First-principles data

Q: What does B3LYP-D4/C-PCM with 12 explicit outer waters give for [SnI(H₂O)₅]⁺ in aqueous solution (pentagonal pyramidal, singlet)?
A: The mean bond length ⟨Sn–I⟩ is 2.975 Å, the average Sn–O distance to the coordinated water molecules is 2.658 Å, the number of H-bonds donated by the solute to the outer waters is 10 and the number of HOH···solute hydrogen bonds from the outer waters is 7.